With HISS, we obtain for the (1 1 0) surface of magnesium metasilicate post-perovskite (Cmcm) (film thickness 5.2 Å) (remark: doubtful: it includes the strain energy of another functional's geometry) a specific surface energy of 1.1 J/m^2.
Calculations on cubic perovskite NbBaO3 (Pm-3m) with PBEsol+DMFT yield a highest long-lived on-site d-electron moment in the paramagnetic (PM) phase of 0.197 μ_B and a max. d-shell μ_inst of 1.488 μ_B.
Calculations on the v_N⁰ defect (next to 2 Al, 1 Ga and 1 In) in Al2Ga3InN6 (P31m) (36-atom simulation cell) with r2SCAN yield a net spin magnetic moment per cell of 1 μ_B and a largest local spin magnetic moment μ_spin of 0.085 μ_B.
With PBEsol, we obtain for the (1 1 0) surface of GaNiPtRh (F-43m) (film thickness 8.4 Å) a mean nearest-neighbor separation of 2.526 Å, a vertical distance between the film's topmost and bottommost nuclei of 6.516 Å and a smallest interatomic separation of 2.494 Å.
With r2SCAN+D3(BJ)-ATM, we obtain for neutral vanadium on the Ta site (site 1 of 2) in V2NbTa2N5 (P3m1) (40-atom simulation cell) a density of electronic states g(E) within roughly 0.4 eV on either side of the Fermi level of 0.128 states/eV per atom.
With PET-OMat-S (machine-learned potential), we obtain for Mn substituting for Rh in Hf3Rh2PdGaAl2 (Cm) (1 in 6) a ΔE_sub of 1.6 eV.
Calculations on MgCdZn2S4 (I-42m) with PBEsol yield a hole effective mass (harmonic mean over directions) of 0.428 m0, a Voigt–Reuss–Hill shear modulus of 24.14 GPa, a Young's modulus (Voigt–Reuss–Hill average) of 64.80 GPa, a C11 of 85.12 GPa, a C12 of 58.66 GPa and a C13 of 59.06 GPa.
Calculations on a nanosheet of ZrTeS4 (P2/m) (3L) with optB86b-vdW yield a calculated direct band gap of 1.183 eV.
Calculations on the Fe_Mn defect (14-fold site) in Mn12Th (I4/mmm) (1/24 substitution) with SevenNet-l3i5 (machine-learned potential) yield a ΔE_sub of 0.0 eV.
With r2SCAN, we obtain for the In_Cu defect (site 1 of 2) in luzonite Cu3AsS4 (1/12 substitution) a lattice parameter a of 5.342 Å, a unit-cell parameter c of 10.61 Å, an average bond length at the dopant site (4 nearest neighbors) of 2.481 Å and a lattice volume change on a per-atom basis of 4.448 %.
With HISS, we obtain for the (1 1 0) surface of LaTeO4F (C2/m) (film thickness 11.8 Å) a calculated direct band gap of 6.167 eV.
With LDA, we obtain for the (0 1 0) surface of CdPbOCl2 (P2_1/c) (film thickness 12.1 Å) (remark: doubtful: it includes the strain energy of another functional's geometry) a specific surface energy of 0.3 J/m^2.
Calculations on the (100) surface of VMo5 (Cmmm) (6.6 Å film) with r2SCAN yield a mean nearest-neighbor separation of 2.635 Å, a vertical distance between the film's topmost and bottommost nuclei of 4.330 Å and a smallest interatomic separation of 2.605 Å.
With LDA, we obtain for GaTi3C (C2/m) a density of electronic states g(E) within roughly 0.2 eV on either side of the Fermi level of 0.839 states/eV per atom.
Calculations on Ni4Cu5 (I4/mmm) with MEAM (force field) yield a bulk modulus K of 162 GPa.
With r2SCAN, we obtain for the (1 0 0) surface of PtCoSr2O6 (I4/m) (film thickness 5.2 Å) a magnetization M of 0.1 μB per atom.
Calculations on the P_N defect in TaTiN (P3m1) (1/9 substitution) with LDA yield a density of electronic states g(E) within roughly 0.4 eV on either side of the Fermi level of 0.402 states/eV per atom.
With HSE06, we obtain for the (110) surface of Y6AsN2S2 (C2/m) (10.6 Å film) a calculated energy gap of 0.0 eV.
Calculations on Sc4P3Se (Pm-3m) with r2SCAN yield a mass density of 3.825 g/cm^3, a mean nearest-neighbor separation of 2.673 Å, a lattice parameter a of 5.345 Å and an average bond length from P to its 6 closest atoms of 2.673 Å.
With r2SCAN, we obtain for Ru8V (I4/mmm) a density of electronic states g(E) within roughly 0.4 eV on either side of the Fermi level of 1.110 states/eV per atom.
With r2SCAN+SOC, we obtain for the La_Mg⁰ defect in YLa2MgO (P4/mmm) (40-atom simulation cell) a density of electronic states g(E) within roughly 0.4 eV on either side of the Fermi level of 0.816 states/eV per atom.
Calculations on the v_P⁰ defect (site 2 of 3) in In6NP3As2 (Cm) (36-atom simulation cell) with PBEsol yield a calculated gap between the highest occupied and lowest unoccupied levels of 0.000 eV.
Calculations on the Al_Sb⁰ defect (site 1 of 4) in AlGa4AsSb4 (Imm2) (30-atom supercell, elemental reference states) with MACE-MPA-0 (machine-learned potential) yield a ΔE_f of 1.3 eV.
Calculations on the Sn_Se defect (site 2 of 3) in copper selenophosphate (Pmn2_1) (1/16 substitution) with HSE06 (remark: doubtful: it includes the strain energy of another functional's geometry) yield a ΔE_sub of 2.2 eV.
With r2SCAN, we obtain for HfAg2S2Se (C2/m) a calculated energy gap of 1.3 eV.
With PBEsol, we obtain for IrRuLaP2 (P4/nmm) a density of electronic states g(E) within roughly 0.4 eV on either side of the Fermi level of 0.386 states/eV per atom.
With MACE-MPA-0 (machine-learned potential), we obtain for the (1 1 0) surface of Nb10C7 (C2/m) (film thickness 9.7 Å) a specific surface energy of 3.0 J/m^2.
Calculations on the v_W⁰ defect in WTa6C7 (C2/m) (56-atom supercell, elemental reference states) with PBEsol (remark: doubtful) yield a ΔE_f of 2.0 eV.
Calculations on the (0 1 0) surface of Pt5Ta (Cmmm) (film thickness 17.7 Å) with r2SCAN yield a mean nearest-neighbor separation of 2.720 Å, a vertical distance between the film's topmost and bottommost nuclei of 15.54 Å and a smallest interatomic separation of 2.682 Å.
Calculations on the B_C defect (next to 2 Al) in Al3Y5C4 (P4/mbm) (6.25% B doping) with PBEsol yield a density of electronic states g(E) within roughly 0.4 eV on either side of the Fermi level of 0.349 states/eV per atom.
With PBEsol, we obtain for the (001) surface of YNiO3 (Pnma) (7.7 Å film) an EA of 5.4 eV.
With r2SCAN+D3(BJ), we obtain for the Va_V⁰ defect (site 1 of 2) in vanadium(IV) selenide (P6_3/mmc) (36-atom simulation cell) a density of electronic states g(E) within roughly 0.4 eV on either side of the Fermi level of 0.458 states/eV per atom, a spin polarization near the Fermi level of 24.37 %, a net spin magnetic moment per cell of 9.02 μ_B and a largest local spin magnetic moment μ_spin of 1.238 μ_B.